When AlInO3 (C2/m) is calculated with PBEsol (remark: doubtful: the cell and its end members may not have kept one structure), the mixing energy relative to In2O3 and Al2O3 in the C2/m structure is -1.875 meV per atom.